{"compound": "TiZrN2", "space_group": "P-6m2", "method": "TPSS", "average DOS within approximately ±0.4 eV of the Fermi level [states/eV per atom]": 0.288}
{"compound": "NiPdPt₂Si₂", "space_group": "P-4m2", "system": "2 + 2 superlattice", "method": "WC", "average DOS within approximately ±0.4 eV of the Fermi level [states/eV per atom]": 0.427}
{"compound": "TiTaMo", "space_group": "Imma", "method": "PBE", "average DOS within approximately ±0.4 eV of the Fermi level [states/eV per atom]": 0.786}
{"compound": "theta-TaN", "space_group": "P-6m2", "method": "RPBE", "average DOS within approximately ±0.4 eV of the Fermi level [states/eV per atom]": 0.055}
{"compound": "NiFe2Co", "space_group": "P-6m2", "method": "PBE", "average DOS within approximately ±0.4 eV of the Fermi level [states/eV per atom]": 1.230, "spin polarization near EF [%]": -47.92, "highest spin moment of any atom [μ_B]": 2.466}
{"compound": "ordered In₁.₅Al₀.₅NSb", "space_group": "Pmm2", "method": "PBEsol", "average DOS within approximately ±0.4 eV of the Fermi level [states/eV per atom]": 0.331}
{"compound": "As₂Hg", "space_group": "I4₁22", "method": "LAK", "average DOS within approximately ±0.4 eV of the Fermi level [states/eV per atom]": 0.140}
{"compound": "Zr2S2TeSe", "space_group": "P3m1", "method": "PBE+D3(BJ)", "average DOS within approximately ±0.4 eV of the Fermi level [states/eV per atom]": 0.189}
{"compound": "AlAu₂O₄Pb", "space_group": "P-3m1", "system": "1 + 1 superlattice", "method": "rev-vdW-DF2", "average DOS within approximately ±0.4 eV of the Fermi level [states/eV per atom]": 0.228}
{"compound": "CoGeRuZn", "space_group": "F-43m", "method": "LDA", "average DOS within approximately ±0.4 eV of the Fermi level [states/eV per atom]": 0.484}
{"compound": "CoFeNiPd", "space_group": "Pmmm", "method": "PBE", "average DOS within approximately ±0.4 eV of the Fermi level [states/eV per atom]": 0.760, "spin polarization near EF [%]": -59.19, "highest spin moment of any atom [μ_B]": 2.942}
{"compound": "YNiO₃ (yttrium nickelate)", "space_group": "P6₃/mmc", "method": "LDA", "remark": "doubtful", "average DOS within approximately ±0.4 eV of the Fermi level [states/eV per atom]": 0.557}
{"compound": "La₂O₂Sb", "space_group": "I4/mmm", "method": "PBEsol", "remark": "doubtful", "average DOS within approximately ±0.4 eV of the Fermi level [states/eV per atom]": 0.177}
{"compound": "Ga2AlBN2As2", "space_group": "Pc", "system": "2 + 2 superlattice", "method": "PBEsol", "average DOS within approximately ±0.4 eV of the Fermi level [states/eV per atom]": 0.073}
{"compound": "HfNbSi₈TiV", "space_group": "Cm", "system": "1 + 1 superlattice", "method": "LDA", "average DOS within approximately ±0.4 eV of the Fermi level [states/eV per atom]": 0.457}
{"compound": "CuHgLi₂Sb₂", "space_group": "P3m1", "system": "1 + 1 superlattice", "method": "PBEsol+D3(BJ)", "average DOS within approximately ±0.4 eV of the Fermi level [states/eV per atom]": 0.280}
{"compound": "hexagonal nickel(II) selenide", "method": "RPBE", "average DOS within approximately ±0.4 eV of the Fermi level [states/eV per atom]": 0.785}
{"compound": "GeMoSiTi", "space_group": "P3m1", "system": "1 + 1 superlattice", "method": "r2SCAN", "average DOS within approximately ±0.4 eV of the Fermi level [states/eV per atom]": 0.556}
{"compound": "Al₂In₂NPSb₂", "space_group": "P3m1", "system": "1 + 1 superlattice", "method": "r2SCAN", "average DOS within approximately ±0.4 eV of the Fermi level [states/eV per atom]": 0.124}
{"compound": "delta-NbNi₃", "method": "WC", "average DOS within approximately ±0.4 eV of the Fermi level [states/eV per atom]": 0.695}
{"compound": "BiLiMg", "space_group": "P4/nmm", "method": "LDA", "average DOS within approximately ±0.4 eV of the Fermi level [states/eV per atom]": 0.206}
{"compound": "CrN₂Ti", "space_group": "P4/mmm", "system": "1 + 1 superlattice", "method": "PBE", "average DOS within approximately ±0.4 eV of the Fermi level [states/eV per atom]": 0.411, "spin polarization near EF [%]": 4.71, "highest spin moment of any atom [μ_B]": 2.356}
{"compound": "Au₃CuSb₂Sn₂", "space_group": "P2", "system": "2 + 2 superlattice", "method": "PBE", "average DOS within approximately ±0.4 eV of the Fermi level [states/eV per atom]": 0.420}
{"compound": "In₂NaSr", "space_group": "Fm-3m", "method": "revPBE+D3(BJ)", "average DOS within approximately ±0.4 eV of the Fermi level [states/eV per atom]": 0.505}
{"compound": "CoNiCu2Al4", "space_group": "P4/mmm", "system": "2 + 2 superlattice", "method": "PBEsol", "average DOS within approximately ±0.4 eV of the Fermi level [states/eV per atom]": 0.320, "spin polarization near EF [%]": -2.04, "highest spin moment of any atom [μ_B]": 0.509}
{"compound": "FeMnPdNi", "space_group": "Pmmm", "method": "LAK", "average DOS within approximately ±0.4 eV of the Fermi level [states/eV per atom]": 0.503, "spin polarization near EF [%]": -51.60, "highest spin moment of any atom [μ_B]": 3.793}
{"compound": "Mo₂NbNi", "space_group": "Fm-3m", "method": "PBE", "average DOS within approximately ±0.4 eV of the Fermi level [states/eV per atom]": 1.393}
{"compound": "ordered Zr₀.₅Ti₀.₅Ge", "space_group": "Pmma", "method": "PBEsol", "average DOS within approximately ±0.4 eV of the Fermi level [states/eV per atom]": 0.555}
{"compound": "Ta2MoWCN", "space_group": "Pm", "system": "1 + 1 superlattice", "method": "PBEsol", "average DOS within approximately ±0.4 eV of the Fermi level [states/eV per atom]": 0.455}
{"compound": "CInMn₃", "space_group": "Pm-3m", "method": "r2SCAN", "average DOS within approximately ±0.4 eV of the Fermi level [states/eV per atom]": 0.645, "spin polarization near EF [%]": -17.83, "highest spin moment of any atom [μ_B]": 2.873}
{"compound": "bcc chromium metal", "method": "LDA", "average DOS within approximately ±0.4 eV of the Fermi level [states/eV per atom]": 0.737}
{"compound": "MoS₄Ti", "space_group": "P-6m2", "method": "PBE+D3(BJ)", "remark": "doubtful", "average DOS within approximately ±0.4 eV of the Fermi level [states/eV per atom]": 0.229}